DFT results

Task: estimate the PET-MAD-S 1.6 (machine-learned potential) result for tetragonal Pb₂SnHgTe₄ (space group P4/mmm, no. 123).
Answer: arithmetic mean of the Voigt and Reuss shear moduli 17.35 GPa, isotropic Young's modulus in the Voigt–Reuss–Hill (VRH) scheme 45.25 GPa, elastic stiffness coefficient c11 66.28 GPa, elastic stiffness coefficient c12 39.65 GPa, elastic stiffness coefficient c13 18.12 GPa and elastic stiffness coefficient c33 65.34 GPa

Q: What does DFT-LDA give for trigonal B₆PSb₅ (space group P3m1, no. 156)?
A: The arithmetic mean of the Voigt and Reuss shear moduli is 93.22 GPa, the isotropic Young's modulus in the Voigt–Reuss–Hill (VRH) scheme is 221.0 GPa, the elastic stiffness coefficient c11 is 248.4 GPa, the elastic stiffness coefficient c12 is 56.09 GPa and the elastic stiffness coefficient c13 is 42.24 GPa.

Task: estimate the optB88-vdW result for Cd4SSeTe2 (space group Pm) (remark: doubtful).
Answer: arithmetic mean of the Voigt and Reuss shear moduli 11.15 GPa, isotropic Young's modulus in the Voigt–Reuss–Hill (VRH) scheme 30.72 GPa, Voigt-Reuss-Hill Poisson ratio ν_VRH 0.378, polycrystalline longitudinal sound velocity 3.286 km/s, transverse sound velocity vt of the polycrystalline aggregate 1.456 km/s and Debye temperature derived from elastic moduli 153.8 K

Task: estimate the DFT-LDA result for cubic silicon (space group Ia-3, no. 206).
Answer: arithmetic mean of the Voigt and Reuss shear moduli 67.12 GPa, isotropic Young's modulus in the Voigt–Reuss–Hill (VRH) scheme 162.1 GPa, total-energy difference E − E_C2/m 56.07 meV/atom, Voigt-Reuss-Hill Poisson ratio ν_VRH 0.208, empirical-model Hv 10.14 GPa and polycrystalline longitudinal sound velocity 8.296 km/s
Measurements on Si (Fd-3m) find a shear modulus of 64.5 GPa, a Young's modulus of 165 GPa (single crystal, whisker), a Poisson's ratio of 0.27 (298 K), a microindentation hardness of 11.27 GPa and a longitudinal speed of sound of 9.04 km/s.

Q: What does PET-OMat-S (machine-learned potential) give for IrNiSi2 (space group Pmn21)?
A: The arithmetic mean of the Voigt and Reuss shear moduli is 83.09 GPa, the isotropic Young's modulus in the Voigt–Reuss–Hill (VRH) scheme is 216.9 GPa, the Voigt-Reuss-Hill Poisson ratio ν_VRH is 0.305, the polycrystalline longitudinal sound velocity is 5.611 km/s, the transverse sound velocity vt of the polycrystalline aggregate is 2.971 km/s and the Debye temperature derived from elastic moduli is 414.8 K.

Task: estimate the PET-MAD-S 1.6 (machine-learned potential) result for Hg2AsBr (space group P3m1).
Answer: arithmetic mean of the Voigt and Reuss shear moduli 7.47 GPa, isotropic Young's modulus in the Voigt–Reuss–Hill (VRH) scheme 20.79 GPa, elastic stiffness coefficient c11 57.11 GPa, elastic stiffness coefficient c12 40.00 GPa, elastic stiffness coefficient c13 14.45 GPa and elastic stiffness coefficient c33 45.50 GPa

Task: estimate the MACE-MPA-0 (machine-learned potential) result for orthorhombic WTaSi₂ (space group Pmc2₁, no. 26).
Answer: arithmetic mean of the Voigt and Reuss shear moduli 78.86 GPa, isotropic Young's modulus in the Voigt–Reuss–Hill (VRH) scheme 210.9 GPa, Voigt-Reuss-Hill Poisson ratio ν_VRH 0.337, polycrystalline longitudinal sound velocity 5.190 km/s, transverse sound velocity vt of the polycrystalline aggregate 2.572 km/s and Debye temperature derived from elastic moduli 351.2 K

Task: estimate the SevenNet-l3i5 (machine-learned potential) result for rhombohedral SbRuO₃ (space group R3c, no. 161).
Answer: arithmetic mean of the Voigt and Reuss shear moduli 35.10 GPa, isotropic Young's modulus in the Voigt–Reuss–Hill (VRH) scheme 97.09 GPa, elastic stiffness coefficient c11 214.9 GPa, elastic stiffness coefficient c12 174.8 GPa, elastic stiffness coefficient c13 102.7 GPa and elastic stiffness coefficient c33 139.4 GPa

Task: estimate the PBE+D3 result for tetragonal ordered Cd₀.₅Hg₀.₅Te (space group P-4m2, no. 115).
Answer: arithmetic mean of the Voigt and Reuss shear moduli 14.43 GPa, isotropic Young's modulus in the Voigt–Reuss–Hill (VRH) scheme 39.57 GPa, elastic stiffness coefficient c11 73.64 GPa, elastic stiffness coefficient c12 32.07 GPa and elastic stiffness coefficient c13 46.35 GPa

Task: estimate the MACE-MPA-0 (machine-learned potential) result for rhombohedral YAl₃O₆ (space group R3, no. 146).
Answer: arithmetic mean of the Voigt and Reuss shear moduli 97.03 GPa, isotropic Young's modulus in the Voigt–Reuss–Hill (VRH) scheme 247.6 GPa, elastic stiffness coefficient c11 359.4 GPa, elastic stiffness coefficient c12 151.3 GPa, elastic stiffness coefficient c13 91.20 GPa and elastic stiffness coefficient c33 294.1 GPa

Q: What does DFT (PBE) give for Cs2SnI6 (space group Fm-3m)?
A: The arithmetic mean of the Voigt and Reuss shear moduli is 3.69 GPa, the isotropic Young's modulus in the Voigt–Reuss–Hill (VRH) scheme is 9.69 GPa, the elastic stiffness coefficient c11 is 11.36 GPa, the elastic stiffness coefficient c12 is 7.42 GPa, the elastic stiffness coefficient c44 is 5.59 GPa and the Voigt-Reuss-Hill Poisson ratio ν_VRH is 0.315.

Task: estimate the GFN1-xTB (tight binding) result for wurtzite gallium phosphide (space group P6₃mc, no. 186).
Answer: arithmetic mean of the Voigt and Reuss shear moduli 38.69 GPa, isotropic Young's modulus in the Voigt–Reuss–Hill (VRH) scheme 97.82 GPa, elastic stiffness coefficient c11 125.6 GPa, elastic stiffness coefficient c12 46.57 GPa, elastic stiffness coefficient c13 32.82 GPa and elastic stiffness coefficient c33 146.4 GPa
In experiments on GaP (F-43m), the shear modulus is 56.5 GPa and the Young's modulus is 140 GPa.

Q: What does PET-OMat-S (machine-learned potential) give for monoclinic RuIrGeSi (space group P2₁, no. 4)?
A: The arithmetic mean of the Voigt and Reuss shear moduli is 43.71 GPa, the isotropic Young's modulus in the Voigt–Reuss–Hill (VRH) scheme is 119.2 GPa, the Voigt-Reuss-Hill Poisson ratio ν_VRH is 0.364, the polycrystalline longitudinal sound velocity is 4.247 km/s, the transverse sound velocity vt of the polycrystalline aggregate is 1.966 km/s and the Debye temperature derived from elastic moduli is 270.6 K.

Task: estimate the MACE-MPA-0+D3(BJ) (machine-learned potential) result for monoclinic MgCd₂BeTe₄ (space group Cm, no. 8).
Answer: arithmetic mean of the Voigt and Reuss shear moduli 13.54 GPa, isotropic Young's modulus in the Voigt–Reuss–Hill (VRH) scheme 37.01 GPa, Voigt-Reuss-Hill Poisson ratio ν_VRH 0.367, polycrystalline longitudinal sound velocity 3.534 km/s, transverse sound velocity vt of the polycrystalline aggregate 1.622 km/s and Debye temperature derived from elastic moduli 173.2 K

Task: estimate the PET-OMat-S (machine-learned potential) result for orthorhombic Cd₃ZnPbSeTe₄ (space group C222, no. 21).
Answer: arithmetic mean of the Voigt and Reuss shear moduli 7.47 GPa, isotropic Young's modulus in the Voigt–Reuss–Hill (VRH) scheme 20.89 GPa, Voigt-Reuss-Hill Poisson ratio ν_VRH 0.398, polycrystalline longitudinal sound velocity 2.814 km/s, transverse sound velocity vt of the polycrystalline aggregate 1.160 km/s and Debye temperature derived from elastic moduli 118.5 K

Task: estimate the PET-OMat-S (machine-learned potential) result for orthorhombic ordered In₀.₇₅Ga₀.₂₅ (space group Cmmm, no. 65).
Answer: arithmetic mean of the Voigt and Reuss shear moduli 7.53 GPa and isotropic Young's modulus in the Voigt–Reuss–Hill (VRH) scheme 21.12 GPa

Q: What does MACE-MPA-0 (machine-learned potential) give for Ba2OsGaO6 (space group Fm-3m) (remark: not the ground state)?
A: The arithmetic mean of the Voigt and Reuss shear moduli is 63.57 GPa, the isotropic Young's modulus in the Voigt–Reuss–Hill (VRH) scheme is 164.6 GPa, the elastic stiffness coefficient c11 is 190.2 GPa, the elastic stiffness coefficient c12 is 104.8 GPa, the elastic stiffness coefficient c44 is 83.04 GPa and the Voigt-Reuss-Hill Poisson ratio ν_VRH is 0.294.

Task: estimate the DFT (PBEsol) result for orthorhombic In₃GaAs₃Bi (space group Amm2, no. 38).
Answer: arithmetic mean of the Voigt and Reuss shear moduli 21.11 GPa, isotropic Young's modulus in the Voigt–Reuss–Hill (VRH) scheme 55.42 GPa, Voigt-Reuss-Hill Poisson ratio ν_VRH 0.313, polycrystalline longitudinal sound velocity 3.577 km/s, transverse sound velocity vt of the polycrystalline aggregate 1.867 km/s and Debye temperature derived from elastic moduli 202.2 K

Task: estimate the PET-OMat-S+D3(BJ) (machine-learned potential) result for W5S6Se4 (space group Cm).
Answer: arithmetic mean of the Voigt and Reuss shear moduli 37.84 GPa, isotropic Young's modulus in the Voigt–Reuss–Hill (VRH) scheme 93.05 GPa and Voigt-Reuss-Hill Poisson ratio ν_VRH 0.230

Task: estimate the r2SCAN meta-GGA result for cubic copper(I) selenide (space group Pn-3m, no. 224).
Answer: arithmetic mean of the Voigt and Reuss shear moduli 0.55 GPa, isotropic Young's modulus in the Voigt–Reuss–Hill (VRH) scheme 1.65 GPa, elastic stiffness coefficient c11 59.43 GPa, elastic stiffness coefficient c12 58.01 GPa and elastic stiffness coefficient c44 0.47 GPa

Q: What does SevenNet-l3i5+D3(BJ) (machine-learned potential) give for trigonal CaMg₂Bi₂ (space group P-3m1, no. 164)?
A: The arithmetic mean of the Voigt and Reuss shear moduli is 14.99 GPa, the isotropic Young's modulus in the Voigt–Reuss–Hill (VRH) scheme is 39.93 GPa, the elastic stiffness coefficient c11 is 59.70 GPa, the elastic stiffness coefficient c12 is 33.35 GPa, the elastic stiffness coefficient c13 is 27.76 GPa and the elastic stiffness coefficient c33 is 59.45 GPa.

Q: What does DFT (PBEsol) give for rhombohedral ordered InCl₀.₅Br₀.₅ (space group R-3m, no. 166)?
A: The arithmetic mean of the Voigt and Reuss shear moduli is 5.63 GPa, the isotropic Young's modulus in the Voigt–Reuss–Hill (VRH) scheme is 15.56 GPa, the elastic stiffness coefficient c11 is 30.52 GPa, the elastic stiffness coefficient c12 is 15.87 GPa and the elastic stiffness coefficient c13 is 20.57 GPa.

Q: What does PET-MAD-S 1.6+D3(BJ) (machine-learned potential) give for InGa3Se4 (space group P3m1)?
A: The arithmetic mean of the Voigt and Reuss shear moduli is 18.75 GPa, the isotropic Young's modulus in the Voigt–Reuss–Hill (VRH) scheme is 47.10 GPa, the elastic stiffness coefficient c11 is 90.11 GPa, the elastic stiffness coefficient c12 is 25.70 GPa, the elastic stiffness coefficient c13 is 11.26 GPa and the elastic stiffness coefficient c33 is 40.18 GPa.

Task: estimate the DFT-LDA result for cubic perovskite calcium titanate.
Answer: arithmetic mean of the Voigt and Reuss shear moduli 117.2 GPa, isotropic Young's modulus in the Voigt–Reuss–Hill (VRH) scheme 295.2 GPa, elastic stiffness coefficient c11 401.4 GPa, elastic stiffness coefficient c12 106.8 GPa and elastic stiffness coefficient c44 100.5 GPa
In the lab, CaTiO3 (perovskite, Pnma) shows a shear modulus of 104 GPa (isotropic aggregate value).